DFT results

cubic ReO₃ in No. 221 / r2SCAN+rVV10 / mean density of states in a window of roughly ±0.4 eV centred on EF 0.217 states/eV per atom